Simulation summary

Within DFT-r2SCAN, Zr2Sc4VTe2 in Amm2 is found to have a Sc–neighbour distance averaged over the 2 closest atoms of 2.965 Å.
Within SevenNet-0 (machine-learned potential), a neutral copper monovacancy (V_Cu) (8-fold site) in Ba2NaAgCu2O4 in P-1 (pure-element reservoirs, 30-atom supercell) is found to have a formation energy of 0.8 eV.
ZnCdTeSe in Pmm2 was studied in DFT-r2SCAN, where its highest zone-center phonon frequency of the computed cell equals 189.1 cm^-1 and its ΔH_mix relative to Cd2TeSe (P-4m2) and Zn2TeSe (P-4m2) equals 13.21 meV/atom.
Within DFT-r2SCAN, tin incorporated on the germanium sublattice (Sn_Ge) (site 2 of 2) in GeSi4 in Cm (1/6 substitution) is found to have a length of lattice vector a of 6.749 Å, a b of 3.897 Å, a c lattice constant of 16.07 Å, a mean dopant-site bond length (CN = 4) of 2.534 Å and a ΔV_atom/V_atom of 1.663 %.
A neutral oxygen monovacancy (V_O) in LaAgOS in P4/nmm (pure-element reservoirs, 32-atom supercell) was studied in PW91 (remark: doubtful: it includes the strain energy of another functional's geometry), where its formation energy equals 5.9 eV.
As measured, TiO2 (phase not stated) has an electron affinity of 4.1 eV. A (0 0 1)-oriented surface of TiO2(B) (12.5 Å thin film) was studied in DFT-PBEsol, where its electron affinity equals 4.4 eV.
A neutral Mg-on-Ge antisite in MgGa2GeN4 in I-4 (32-atom cell) was studied in DFT-r2SCAN (remark: doubtful), where its M_tot per cell equals 1.97 Bohr magnetons.
Within DFT (LDA), a (10-10)-oriented surface of wurtzite ZnO in P63mc (14.2 Å thin film) (remark: doubtful: it includes the strain energy of another functional's geometry) is found to have a surface energy per unit area of 1.1 J/m^2.
BaSrHf2O6 in I-42m was studied in DFT (LDA) (remark: doubtful: it includes the strain energy of another functional's geometry), where its formation energy equals -3.7 eV atom⁻¹.
Within optB88-vdW, a (10-10)-oriented surface of IrTe2 in P-3m1 (10.2 Å thin film) is found to have a surface energy per unit area of 0.9 J/m^2.
A sheet of In2SeS in P-3m1 (1 layer) was studied in DFT (LDA) (remark: doubtful), where its electron affinity equals 4.7 eV.
A (1 1 0)-oriented surface of K6Cl5Br in P2/m (7.9 Å thin film) was studied in PBE+D3 (remark: doubtful: it includes the strain energy of another functional's geometry), where its surface energy per unit area equals 0.5 J/m^2.
A neutral tin monovacancy (V_Sn) in SnGeO4 in Cmmm (24-atom supercell) was studied in DFT-PBEsol (remark: doubtful), where its M_tot per cell equals 3.965 Bohr magnetons.
Within revTPSS, arsenic incorporated on the selenium sublattice (As_Se) (site 1 of 2) in 4H(b)-TaSe2 (1/24 substitution) is found to have a density of states N(E) averaged over approximately EF ± 0.4 eV of 0.521 states/eV per atom.
Sulfur incorporated on the bromine sublattice (S_Br) in AuBr in Fddd (doped at 1 in 16, biaxially strained by +2% in the (110) plane) was studied in PBE+D3(BJ), where its M_tot per cell equals 1 Bohr magnetons and its maximum site-projected spin moment equals 0.675 Bohr magnetons.
Within r2SCAN+D3(BJ), an ultrathin sheet of BiSbSe2Te in R3m (1-layer slab) is found to have a VBM depth below vacuum of 5.8 eV.